Simulation summary

tetragonal TiFeN (space group No. 129); DFT (r2SCAN) (remark: doubtful: two programs disagree under PBEsol); mean nearest-neighbour (NN) spacing: 1.997 Å; average first-shell bond length around the Fe site: 1.962 Å
Ag5In2 (space group P-1), on the lattice of Ag5Al2; DFT-PBEsol; mean nearest-neighbour (NN) spacing: 2.762 Å; avg. NN distance at the In site (12 neighbors): 2.849 Å
tetragonal Ga₂Te₅ (space group No. 87), +2.25% [001]/[100] shear strain; hybrid DFT (HSE06); mean nearest-neighbour (NN) spacing: 2.698 Å; minimum first-shell coordination distance d_min of Ga: 2.645 Å; longest Ga–X distance (X = first-shell neighbor): 2.650 Å
InGaSb2 (space group P4/mmm), +3% uniaxial strain along [110], other dimensions held; DFT (r2SCAN); mean nearest-neighbour (NN) spacing: 2.961 Å; minimum first-shell coordination distance d_min of Sb: 2.961 Å; longest Sb–X distance (X = first-shell neighbor): 3.050 Å
rhombohedral V₅Al₂C₃ (space group No. 166), +1.5% [11̄00]/[112̄0] shear strain; DFT (r2SCAN); mean nearest-neighbour (NN) spacing: 2.147 Å; minimum first-shell coordination distance d_min of V: 1.982 Å; longest V–X distance (X = first-shell neighbor): 2.087 Å
monoclinic LuMnOTe₂ (space group No. 12), lattice fixed to that of LaMnOTe₂; DFT-PBEsol; mean nearest-neighbour (NN) spacing: 2.446 Å; avg. NN distance at the Lu site (3 neighbors): 2.218 Å
Ta4CoW5 (space group P4/mmm), on the lattice of Ta4NbW5; DFT (r2SCAN); mean nearest-neighbour (NN) spacing: 2.775 Å; avg. NN distance at the Co site (8 neighbors): 2.690 Å
Mg4Zn2S3Te3 (space group P3m1), on the lattice of Cd4Zn2S3Te3; DFT-PBEsol; mean nearest-neighbour (NN) spacing: 2.502 Å; avg. NN distance at the Mg site (4 neighbors): 2.633 Å
tetragonal La₂YAlO₆ (space group No. 87), lattice fixed to that of La₂ScAlO₆; DFT (r2SCAN); mean nearest-neighbour (NN) spacing: 2.000 Å; avg. NN distance at the Y site (6 neighbors): 2.147 Å
monoclinic Se (space group No. 12), under an applied pressure of 6 GPa; rev-vdW-DF2 (remark: doubtful); mean nearest-neighbour (NN) spacing: 2.303 Å; average first-shell bond length around the Se site: 2.303 Å
2H delafossite CuAlO₂, +6.75% [11̄00]/[0001] shear strain; hybrid DFT (HSE06); mean nearest-neighbour (NN) spacing: 1.878 Å; minimum first-shell coordination distance d_min of Cu: 1.870 Å; longest Cu–X distance (X = first-shell neighbor): 1.870 Å
trigonal B₄P₃As (space group No. 156), +1.2% [112̄0]/[11̄00] shear strain; DFT-PBEsol; mean nearest-neighbour (NN) spacing: 1.969 Å; minimum first-shell coordination distance d_min of B: 1.957 Å; longest B–X distance (X = first-shell neighbor): 2.084 Å